Calculated properties

Y<sub>4</sub>In<sub>2</sub>O [I4/mmm, #139] / MACE-MPA-0 (machine-learned potential) / bulk modulus B: 58 GPa
Ni<sub>2</sub>B [I4/mcm, #140], at 4.5 GPa / GGA-PBEsol / DOS near E<sub>F</sub> (about ±0.2 eV): 0.597 states/eV per atom
ZnNbCu<sub>4</sub> [F-43m, #216], on the lattice of MgNbCu4 / r2SCAN meta-GGA / mean nearest-neighbour distance: 2.577 Å / mean Zn-site bond distance (CN = 16): 2.890 Å
SrPdO<sub>3</sub> [C2/m, #12] / r2SCAN+D3(BJ)-ATM / volume per atom: 13.4 Å^3/atom
RuAu<sub>3</sub> [Pm-3m, #221], on the lattice of RuPt3 / DFT-LDA / DOS near E<sub>F</sub> (about ±0.2 eV): 1.210 states/eV per atom / average band velocity magnitude at E<sub>F</sub>: 2.781 10⁵ m/s
MgCu<sub>2</sub>Al<sub>3</sub> [P4/mmm, #123] / r2SCAN meta-GGA / phonon contribution to the basal-plane electrical resistivity at 300 K: 6.092 uOhm cm / c-axis resistivity due to electron-phonon scattering at 300 K: 8.990 uOhm cm / electron-phonon coupling constant λ: 0.329 / mean free path of electrons at 300 K: 15.17 nm
Cd<sub>4</sub>S<sub>3</sub>Te [Amm2, #38] / DFT-LDA (remark: without LO-TO splitting) / highest Γ-point phonon frequency: 284 cm⁻¹
B<sub>3</sub>P<sub>2</sub>Sb [P3m1, #156], -0.75% biaxial strain in the (0001) plane / GGA-PBEsol / strain-induced change in total energy: 1.774 meV/atom / average in-plane stress (tensile positive): -2.782 GPa
RbCN [Pmmn, #59] / MACE-MPA-0 (machine-learned potential) / volume per atom: 26.1 Å^3/atom
Hg<sub>3</sub>ZnSeTe<sub>3</sub> [Cm, #8] / r2SCAN meta-GGA / volume per atom: 32.1 Å^3/atom
Sr<sub>3</sub>CdIn<sub>2</sub> [P4/mmm, #123] / r2SCAN meta-GGA / crystallographic density D<sub>x</sub>: 5.019 g/cc / mean nearest-neighbour distance: 3.510 Å / lattice constant a: 4.036 Å / lattice parameter c: 12.29 Å / mean Cd-site bond distance (CN = 14): 3.742 Å
Na4ZnAs2 [R-3m], -0.8% biaxial strain in the (0001) plane / DFT-LDA / theoretical lowest direct band-gap energy E<sub>dir</sub>: 0.566 eV
Ta<sub>5</sub>NbC<sub>3</sub> [Cm, #8] / GGA-PBEsol / volume per atom: 13.6 Å^3/atom
AgHg<sub>2</sub>Ga [R3m, #160] / r2SCAN meta-GGA / crystallographic density D<sub>x</sub>: 11.63 g/cc / mean nearest-neighbour distance: 2.933 Å / lattice constant a: 3.243 Å / lattice parameter c: 27.22 Å / mean Hg-site bond distance (CN = 12): 3.092 Å
La<sub>4</sub>Se<sub>3</sub>SCl<sub>4</sub> [Pm, #6] / r2SCAN meta-GGA / average distance from Se to its 5 nearest neighbors: 3.176 Å / average distance from S to its 5 nearest neighbors: 3.130 Å
Y<sub>2</sub>PtGa<sub>3</sub> [Cm, #8] / DFT-LDA (remark: doubtful: it includes the strain energy of another functional's geometry) / heat of formation: -0.94 eV per atom
Rb<sub>2</sub>AuBr [R-3m, #166] / SevenNet-l3i5 (machine-learned potential) / bulk modulus B: 10 GPa
B<sub>2</sub>NAs [P-4m2, #115], -1.6% uniaxial strain along [001] / GGA-PBEsol / strain-induced change in total energy: 3.090 meV/atom / axial stress under uniaxial loading (tensile positive): -6.385 GPa
Ni<sub>5</sub>Sn [R32, #155] / MACE-MPA-0 (machine-learned potential) / lowest zone-center optical phonon frequency (negative if imaginary): 95.41 cm⁻¹
PdZn<sub>2</sub> [Fm-3m, #225] / HSE06 hybrid DFT (remark: without LO-TO splitting) / highest Γ-point phonon frequency: 174 cm⁻¹
ZrCdZn2 [F-43m] / PET-OMAD-S (machine-learned potential) / bulk modulus B: 97 GPa
BaSrZnF<sub>6</sub> [Imm2, #44] / PET-MAD-S 1.6 (machine-learned potential) / volume per atom: 15.2 Å^3/atom
MgCd2WO6 [R3] / G0W0+BSE / binding energy of the lowest Q = 0 exciton: 0.427 eV / lowest optically allowed excitonic transition energy: 4.059 eV / refractive index at 589 nm including excitonic effects: 2.338
Au<sub>3</sub>VTe<sub>4</sub> [P-43m, #215] / PBEsol+DMFT / largest screened d-shell local moment in the paramagnetic phase: 0.116 μ_B / largest unscreened (instantaneous) d-shell local moment: 1.915 μ_B